We ran r2SCAN on HSE06 geometries on F on O's site next to Hf on La's site in hexagonal La2O3 (P-3m1) (charge -1, spin 1/2, on the O site with 6 La at a mean 2.73 Å, about C1 symmetry, nucleus: La with 7 O at 2.32 to 2.79 Å, 6.68 Å from the atom with the most spin) (remark: the cell is far too small for this state; the isotropic part lacks core polarization) and found that its isotropic ¹³⁹La hyperfine coupling a is 20.6 MHz and its axial ¹³⁹La hyperfine coupling b (A∥ = a + 2b) is -0.35 MHz.
We ran LAK on r2SCAN geometries on an O atom (bonded to 1 In and 3 Zn; 2.53 Å from the defect) at an O vacancy (charge +2; the missing O was bonded to 1 In and 3 Zn; nearest metals Zn at 1.7 Å, Zn at 1.9 Å, Zn at 2.5 Å, In at 2.7 Å and Zn at 3.3 Å) in amorphous In-Zn-O with In:Zn = 1:5 (remark: such values missed their lab check; a learned potential made the glass; includes a lasting rearrangement of the glass) and found that its quadrupole coupling C_Q of ¹⁷O is 3.13 MHz.
When one impact of a neutral 25 eV Ar atom on bare amorphous InGaZnO4 (incident along the normal, on a line that passes 0.86 Å from O 2.0 Å below the top and 1.02 Å from Zn 2.0 Å below the top, slab at 0 K) is calculated with r2SCAN molecular dynamics (remark: one trajectory, not a mean; a learned potential made the glass), the greatest depth of the Ar (below the host's highest atom, negative above it) is 1.12 Å, the closest approach of the projectile to any Ga atom is 2.60 Å, the closest approach of the projectile to any In atom is 3.22 Å, the closest approach of the projectile to any O atom is 1.73 Å, the closest approach of the projectile to any Zn atom is 1.55 Å and the greatest recoil energy of any of the slab's O atoms is 4.19 eV.
We ran PBEsol on Mn at the Σ13 (31-40)[0001] symmetric tilt grain boundary in hcp Ru (one solute atom per 0.83 nm²) (remark: only its sign in r2SCAN was checked against measurements) and found that its Rice-Wang change in the work of separation per solute atom (negative if embrittling) (solute at its most stable site on either fracture surface) is -0.60 eV.
We ran r2SCAN on an O atom (bonded to 4 In; 3.62 Å from the defect) at an O vacancy holding one H (charge -1; as H on metal; the missing O was bonded to 3 In; nearest metals In at 1.7 Å, In at 1.9 Å, In at 2.2 Å, In at 3.3 Å and In at 3.7 Å) in amorphous In-Zn-O with In:Zn = 2:1 (remark: not checked against measurements; a learned potential made the glass; it may ionize in a larger cell; metals trap two of the electrons, and in HSE06 such forms are almost never as stable as charge +1; without the cell's charged background, about 0.2 eV higher per unit of positive charge; with the core hole its sign may differ) and found that its initial-state O 1s binding-energy shift (relative to its element's mean in the defect-free film) is -0.05 eV and its initial-state O 1s binding-energy shift (relative to the same atom without the defect) is -0.18 eV.
We ran HSE06 on r2SCAN geometries on oxygen on the phosphorus sublattice at the P core of an undissociated 60° perfect dislocation in InP (indium phosphide) (F$\bar{4}$3m) (Burgers vector 1/2⟨110⟩, line along ⟨110⟩, glide plane (111), core structure: glide set, with a 5/7 ring and a single period, one defect per 16.7 Å of line) (remark: the same calculation in r2SCAN missed its lab check in Si; includes the potential of a charged line, which depends on the cell) and found that its binding energy to the dislocation (positive if they attract, Fermi level 0.81 eV above the valence band) is 1.90 eV and its binding energy to the dislocation (positive if they attract, Fermi level 1.2 eV above the valence band) is 1.84 eV.
When Cu at the Σ9 (114)[1-10] symmetric tilt grain boundary in fcc Ir (one solute atom per 1.25 nm²) is calculated with PBEsol (remark: only its sign in r2SCAN was checked against measurements; the parted cell's thin grains changed as it relaxed), the Rice-Wang change in the work of separation per solute atom (negative if embrittling) (solute left where the cleavage finds it) is -0.36 eV.
We ran r2SCAN+rVV10 on a surface O atom (bonded to Zr, and to Ti of the adsorbate; accepting an H bond from O; 0.4 Å above the adsorbate-free surface's top heavy atom) beside the adsorbed product of the step O-H* + Ti(NMe2)4 → O-Ti(NMe2)3* + HNMe2 on hydroxylated monoclinic ZrO2(-111), with 4.5 bridging OH per nm² (coverage 0.75 per nm²) (remark: the product may have lower forms) and found that its bond length O-Zr is 2.10 Å, its bond length O-Ti (to the adsorbate) is 1.76 Å and its hydrogen-bond length from H to its acceptor (accepted from O) is 2.12 Å.
When the P$_{Si}$-Ti$_{Hf}$ associate in hafnon (hafnium silicate) (charge -1, spin 1, about Cs symmetry, nucleus: O with 1 Si at 1.61 Å, 1 Hf at 2.13 Å and 1 Ti at 2.22 Å, 2.22 Å from the atom with the most spin) is calculated with HSE06, the isotropic ¹⁷O hyperfine coupling a is 3.41 MHz, the axial ¹⁷O hyperfine coupling b (A∥ = a + 2b) is 0.23 MHz, the quadrupole coupling eQVzz/h of ¹⁷O is -2.99 MHz, the field-gradient asymmetry η is 0.68, the net spin on the atom (in its Voronoi cell) is 0.031 electrons and the net s spin on the atom (in its PAW sphere) is -0.001 electrons.
We ran r2SCAN on vacancy-assisted diffusion of substitutional Se on As sites in zinc-blende gallium arsenide (path: the lowest for long-range travel, charge +2) (remark: the pair may not be bound; a rival form or path lies close; this method missed its lab check) and found that its migration barrier at a hydrostatic volume change of -1.5% is 2.330 eV, its migration barrier at a hydrostatic volume change of +1.5% is 2.202 eV, its migration barrier at -2% biaxial strain in the (001) plane in the most favourable orientation is 2.075 eV, its migration barrier at +2% biaxial strain in the (001) plane in the most favourable orientation is 2.027 eV, its migration barrier at -1% strain under uniaxial stress along [110] in the most favourable orientation is 2.280 eV and its migration barrier at +1% strain under uniaxial stress along [110] in the most favourable orientation is 2.185 eV.
We ran DD-PBE0 on HSE06 geometries on the N$_{O}$-Cu$_{i}$ associate in α-alumina (charge +3, spin 3/2, about C1 symmetry, nucleus: Cu with 5 O at 1.91 to 1.98 Å, 1 N at 1.93 Å and 1 Al at 2.28 Å, part of the defect, 1.93 Å from the atom with the most spin) (remark: transition-metal guests' couplings missed their lab check; the orbital term is left out, and may be large) and found that its axial ⁶³Cu hyperfine coupling b (A∥ = a + 2b) is -21.0 MHz.
We ran LAK on r2SCAN geometries on an In atom (bonded to 5 O; 3.67 Å from the defect) at an O vacancy (charge +2; the missing O was bonded to 2 In and 1 Ga; nearest metals In at 1.4 Å, In at 2.5 Å, Zn at 2.9 Å, Ga at 3.0 Å and Zn at 3.3 Å) in amorphous indium gallium zinc oxide with an atomic ratio of In:Ga:Zn = 5:1:3 (remark: such values missed their lab check, which had only other elements; a learned potential made the glass; includes a lasting rearrangement of the glass) and found that its quadrupole coupling C_Q of ¹¹⁵In is 244 MHz.
When the InH$_2$Cl + SiH$_4$ → InH$_3$ + SiH$_3$Cl ligand-exchange transition state in the gas phase (S = 0 pathway) is calculated with ωB97X-D3(BJ), the Si-Cl distance (forming bond) is 2.35 Å and the Si-Cl Mayer bond order (forming bond) is 0.66.
When a substrate-free layer, 0.78 nm thick, parallel to the (111) plane of OsAl (Pm$\bar{3}$m) (9-layer slab, Al-terminated on both sides) is calculated with PBEsol on rescaled r2SCAN geometries (remark: this method missed its lab check on elements' work functions), the work function is 4.78 eV.
When an ordered monolayer of the thiol C10H5F17S (R-SH → RS* + ½ H2, R = 1H,1H,2H,2H-perfluorodecyl) on clean θ-TaN(0001) (Ta-terminated) (molecular coverage 2.69 nm⁻², 1 per periodic cell) is calculated with rev-vdW-DF2 (remark: this kind of calculation missed its lab check; such changes were mostly too negative), the change in work function on coating is -0.76 eV.
We ran a mean-field microkinetic model on optB88-vdW//rev-vdW-DF2 (worse than guessing on published processes) on thermal ALD of TiSi2 on Si/Ti-terminated C54-TiSi2(131) (axes a < b < c) from Ti(N(CH3)2)2Cl2, then SiHCl3, then H2 (doses: 10 Pa for 2 s then 100 Pa for 10 s then 100 Pa for 10 s, with 5 s purges) (remark: this model missed its lab check; growth from the precursor alone may be false; the model has no sink for the precursor's carbon, so any that stays limits growth; some by-products' volatility is assumed; saturation is unsure, as dense layers rebuild the surface; no growth of TiSi2; that may be false, as this functional puts deposition too far uphill) and found that its net Si growth per cycle (200 °C) is 0.00 atoms/nm² and its net Ti growth per cycle (200 °C) is 0.00 atoms/nm².
When the aqueous WO$_2$(OH)-OWO$_2$OH + F⁻ reaction (W–O cleavage, WO$_3$ cluster model) (4 extra explicit H2O, [etchant] = 1 M, incoming ligand coordinates to the metal first) is calculated with r2SCAN-D4/SMD//B3LYP-D4 (remark: this method missed its lab check; includes the metal's uptake of water; the metal may hold too few waters; forms with a further bridge, which can be much lower, were left out), the Gibbs energy of the reactant complex relative to the separated reactants (25 °C) is -68.0 kJ/mol, the Gibbs energy of the first transition state relative to the separated reactants (W-F forms and H transfer, 25 °C) is -60.4 kJ/mol, the Gibbs energy of the first intermediate relative to the separated reactants (with the bond whole and a new group other than water on the metal, 25 °C) is -101.3 kJ/mol, the Gibbs energy of the second transition state relative to the separated reactants (H transfer, 25 °C) is -65.7 kJ/mol, the Gibbs energy of the second intermediate relative to the separated reactants (with the bond whole and a new group other than water on the metal, 25 °C) is -76.8 kJ/mol and the Gibbs energy of the third transition state relative to the separated reactants (W-O breaks, 25 °C) is -61.6 kJ/mol.
We ran DD-r2SCAN on the Zr$_{Hf}$-Cu$_{i}$ associate in monoclinic hafnium oxide (P2$_1$/c) (most stable configuration of each charge state) (remark: not checked against measurements) and found that its relaxation volume (charge +2, Fermi level at the valence band top) is 6.9 Å³ and its relaxation volume (charge +2, Fermi level at the conduction band bottom) is 9.4 Å³.
We ran HSE06 on r2SCAN geometries on BAs (boron arsenide) (F$\bar{4}$3m) (shear plane (001), shear direction [110], remaining stresses zero) (remark: on a coarse k-mesh that may miss the band edges) and found that its band gap (at r2SCAN's highest stress) is 0.07 eV.
When the band of the C-H stretch of CH3 bonded to N (the lower in wavenumber of 2 such; one mode per cell) at the reacting site after the step SiMe3(NMe2) → SiMe3* + NMe2* on bare (0001)-oriented β-Si$_3$N$_4$ surface (cell area 1.5 nm²) is calculated with rev-vdW-DF2 (remark: the product may have lower forms), the mean length of the stretching bonds is 1.109 Å.
We ran rev-vdW-DF2 on the reaction Al(iPr-amd)Cl* → AlCl* + iPr-amd* on Al/Cu-terminated η2-CuAl(001) (axes b < c < a) (iPr-amd: N,N'-diisopropylacetamidinate) (remark: this method puts whole depositions too far uphill) and found that its reaction energy (each species adsorbed separately) is 0.40 eV.
We ran PBEsol on HSE06 geometries on the Al$_{Si}$-Ge$_{Si}$ associate in 4H-silicon carbide (4H polytype, charge 0, spin 1/2, on the hexagonal site of Si and the hexagonal site of Si, about C1 symmetry, nucleus: Ge with 4 C at 1.95 to 1.98 Å, part of the defect, 4.84 Å from the atom with the most spin) (remark: probably depends on the cell's size; the isotropic part lacks core polarization) and found that its isotropic ⁷³Ge hyperfine coupling a is 4.27 MHz and its axial ⁷³Ge hyperfine coupling b (A∥ = a + 2b) is -1.10 MHz.
When the reaction of W(CH$_3$)$_6$ gas with 3 HCHO gas to form solid tungsten, 3 CO(g) and 6 CH$_4$(g) is calculated with CCSD(T) with measured sublimation enthalpies, the reaction enthalpy at 298 K is -7.44 eV.
When the aqueous-phase oxidation of the silicon–germanium bond in SiH$_2$(OH)-GeH$_3$ (a model cluster for SiGe) using H$_2$O$_2$ as the oxidant along with NH$_3$ (extra explicit H2O: 3, etchant: 1 M and preassociated, oxidation: multistep) is calculated with ωB97M-V/C-PCM//B3LYP-D4 (remark: this method missed its lab check), the Gibbs energy of the reactant complex relative to the separated reactants (25 °C) is 22.7 kJ/mol, the Gibbs energy of the first transition state relative to the separated reactants (Si-O forms and H transfer, 25 °C) is 41.4 kJ/mol, the Gibbs energy of the intermediate relative to the separated reactants (adduct, 25 °C) is 27.0 kJ/mol, the Gibbs energy of the second transition state relative to the separated reactants (Ge-O forms, Si-Ge breaks, O-O breaks and H transfer, 25 °C) is 45.0 kJ/mol and the Gibbs energy of the product complex relative to the separated reactants (25 °C) is -430.5 kJ/mol.
We ran r2SCAN ΔSCF on r2SCAN+rVV10 geometries on an Al atom (in C5H12AlO; bonded to O and 2 C, and to 2 Ta of the surface) of reacted AlMe2(OiPr) (split into C5H12AlO (on Ta) and H (on Ta)) on clean (110) surface of tantalum (θ = 0.81 nm⁻²) (remark: its lab check passed, but had no case like this; its calibration, in a metal, may not carry over; other products may be lower) and found that its core-level Al 2p3/2 binding energy (from the Fermi level, calibrated to one measured line) is 72.86 eV.
When a shorted MIM capacitor with a wurtzite AlN(0001) dielectric and Pt(111) electrodes (8 cation planes thick, fcc Pt strained to fit the film, abrupt single-domain model, with 1/3 N removed and 1/3 O added for each outermost cation at its top interface, polarized away from the top interface) is calculated with PBEsol with a finer k-mesh on r2SCAN+rVV10 geometries (remark: the same calculation in HSE06 missed its lab check; an electrode reconstructed), the electron barrier (interface that the polarization points away from) is 2.88 eV, the electron barrier (interface that the polarization points toward) is 3.02 eV, the hole barrier (interface that the polarization points away from) is 1.34 eV and the hole barrier (interface that the polarization points toward) is 1.21 eV.
We ran RPBE on an isolated Fe adatom on TiN(111) with F adsorbed at full coverage on the would-be N sites of the next layer (unreacted with the surface) (remark: the same calculation in r2SCAN+rVV10 missed its lab check; rests on an intact structure that is metastable against reacting with the surface; an idealized termination) and found that its binding energy against the free atom (positive if bound) is 0.35 eV.
When the etch step (*Si)3Si(OH) + HCl(g) → (*Si)2SiCl(OH) + *SiH (HCl breaking the Si-Si back bond) on OH-functionalized silicon (111) with a single Si-OH bond at each outermost atom (1.15 nm² surface cell) is calculated with rev-vdW-DF2//r2SCAN+rVV10 (remark: not checked against measurements; a proton is already shared or passed in the adsorbed state), the adsorption energy before reaction (negative if bound) is -0.56 eV.
We ran r2SCAN on a Ga atom (bonded to 5 O; 3.65 Å from the defect) at an O vacancy holding two H (charge 0; as two H on metals; the missing O was bonded to 1 In, 2 Ga and 1 Zn; nearest metals Ga at 2.0 Å, Ga at 2.2 Å, In at 2.3 Å, Zn at 2.8 Å and Ga at 3.4 Å) in amorphous In-Ga-Zn oxide (In:Ga:Zn = 2:3:1) (remark: such values missed their lab check; a learned potential made the glass) and found that its quadrupole coupling C_Q of ⁷¹Ga is 9.9 MHz and its field-gradient asymmetry η is 0.51.
When the reaction O-SnMe3* + H2O → O-SnMe2(OH)* + CH4 (co-reactant's ligand exchange; following O-H* + SnMe4 → O-SnMe3* + CH4; the grafted Sn is bonded to one O of the surface) on α-cristobalite SiO$_2$(101) with a single-silanol surface concentration of 4.9 × 10¹⁴ cm⁻² (1.63 nm² supercell) is calculated with transition-state theory on RPBE//r2SCAN+rVV10 (remark: r2SCAN+rVV10 missed its lab check on barriers), the log10 of the rate constant of crossing the barrier in s⁻¹ (from the adsorbed state, 300 °C) is 1.8.
We ran r2SCAN+rVV10 on the band of the antisymmetric Ru-C stretch of C bonded to O and Ru (mixed with the skeletal bend at C bonded to three C and Ru; 2 modes per cell) at the reacting site after the step Ru(dmbd)(CO)3 → Ru(dmbd)(CO)2* + CO* (dmbd = 2,3-dimethylbutadiene) on bare Al(111) (1.1 nm² cell) (remark: such values missed their lab check in r2SCAN+rVV10; the product may have lower forms) and found that its harmonic wavenumber (intensity-weighted mean) is 490 cm-1 and its harmonic wavenumber with D in place of H is 453 cm-1.
When diffusion of the pair of substitutional Sb and a vacancy on Si sites along the (112)[1-10] symmetric tilt grain boundary in C11b WSi2 is calculated with RPBE (remark: not checked against measurements), the segregation energy from the same defect in bulk WSi2 (negative if bound) is -2.95 eV.